RPBE//rev-vdW-DF2 run on the reaction SiH2I2* → SiHI2* + H* on Si-terminated PtSi(011) (axes b < a < c) precovered with 5.1 F per nm², 1.58 nm² cell finished: activation barrier for the back reaction starting from separately adsorbed products = 0.25 eV
RPBE//r2SCAN+rVV10 run on amorphous HfO2 with 6.7 OH per nm², reaction O-H* + InMe3 → O-InMe2* + CH4 (first ligand exchange), 1.19 nm² cell (remark: r2SCAN+rVV10 missed its lab check on barriers; one patch of a glass that a learned potential made) finished: energy barrier relative to the adsorbed reactants = 0.80 eV, E(TS) − E(separated reactants) = 0.73 eV, reverse barrier from the adsorbed products = 1.71 eV
HSE06 run on wurtzite ZnO (P63mc), Tc on Zn's site, charge +2, spin 1/2, about Cs symmetry, nucleus: Tc with 5 O at 1.84 to 2.15 Å, part of the defect and with the most spin (remark: transition-metal guests' couplings missed their lab check; the ground state is unsure; the orbital term is left out, and may be large) finished: ⁹⁹Tc hyperfine A-tensor eigenvalue with the smallest absolute value = -134 MHz, ⁹⁹Tc principal hyperfine coupling constant of intermediate magnitude = -276 MHz, principal value of A(⁹⁹Tc) largest in magnitude = -606 MHz, core-polarization contribution to the ⁹⁹Tc isotropic hyperfine coupling = -79.1 MHz
HSE06 run on Si(001)/SiO₂/HfO₂ stack, Hf atom (bonded to 5 O at 1.96 to 2.09 Å; 2.3 Å from the defect's centre; 1.1 Å into the amorphous HfO2 from the SiO2/HfO2 interface nearest the channel's upper face) at an O vacancy (charge +2; 2.7 Å into the amorphous HfO2 from the SiO2/HfO2 interface nearest the channel's upper face) in a stack (remark: one small model of the interface) finished: Hf IAO charge (ground state) = 1.64 e
PBEsol ΔSCF on r2SCAN+rVV10 geometries run on hydroxylated anatase TiO2(001), with 4.7 terminal OH per nm², Cl atom (bonded to Si, and to Ti of the surface; accepting an H bond from O; one of 2 alike) of intact adsorbed Si(nPr)Cl3, coverage 0.78 per nm² (remark: its lab check passed, but had no case like this; the real surface's full reconstruction is left out) finished: Cl 2p3/2 BE (vs. E_vac of the adsorbate-free surface, one-point calibration to experiment) = 204.43 eV
PBEsol run on cubic zinc-blende AlN with 8.33% of the cations substituted by B and 8.33% by Gd, fully relaxed, single Al₄₀B₄Gd₄N₄₈ SQS (remark: not checked against measurements) finished: relative energy (wurtzite phase = 0) = 44.2 meV per formula unit
rev-vdW-DF2 run on HCO adsorbed on Ir(111) precovered with 1.9 (Cp) per nm², 1.61 nm² cell (remark: this method missed its lab check on clean surfaces; the layer has a lower arrangement that the search missed) finished: formation energy taking CH₄(g), H₂O(g) and H₂(g) as reference states = 1.25 eV
r2SCAN with HSE06 band edges run on Pb₂ZrTiO₆ (PZT 50/50) (R3m), point defect Rh_Ti, μi = μi(pure element) for every species (remark: not checked against measurements) finished: formation energy ΔEf with the Fermi level at the center of the bandgap = 7.32 eV, defect charge state q (EF at midgap) = -1 e